Computed values

Within PET-MAD-S 1.6 (machine-learned potential), SnCdHg$_{2}$Se$_{4}$ (I$\bar{4}$2m) is found to have an E$_{f}$ of -0.32 eV/atom.

Within DFT-PBEsol, MgGaAlSe$_{2}$STe (P1) is found to have an E$_{f}$ of -0.80 eV/atom.

LaBrI2 (P21/m) was studied in DFT-PBEsol, where its E$_{f}$ equals -1.92 eV/atom.

LaH2Cl (R-3m) was studied in r2SCAN+D4, where its E$_{f}$ equals -1.47 eV/atom.

Within DFT-r2SCAN, TaIr (Pmma) is found to have an E$_{f}$ of -0.64 eV/atom.

Within DFT-PBEsol, Bi$_{2}$SbAs$_{5}$Te$_{6}$ (Pm) is found to have an E$_{f}$ of -0.03 eV/atom.

Ca2BiS (R-3m) was studied in DFT-HSE06 (remark: doubtful: it includes the strain energy of another functional's geometry), where its E$_{f}$ equals -1.51 eV/atom.

Zn2Cr3AlSe8 (R-3m) was studied in DFT-PBEsol, where its E$_{f}$ equals -0.62 eV/atom.

ScBi$_{3}$O$_{6}$ (P2$_{1}$/c) was studied in r2SCAN+rVV10, where its E$_{f}$ equals -1.93 eV/atom.

Within DFT (LDA), In$_{5}$GaP$_{6}$ (C2) (remark: doubtful: it includes the strain energy of another functional's geometry) is found to have an E$_{f}$ of -0.23 eV/atom.

Within N12, InAlSbAs (P3m1) (remark: doubtful: it includes the strain energy of another functional's geometry) is found to have an E$_{f}$ of -0.10 eV/atom.

Within PET-OMAD-S (machine-learned potential), Nb$_{5}$WMo$_{4}$ (P4/mmm) is found to have an E$_{f}$ of -0.09 eV/atom.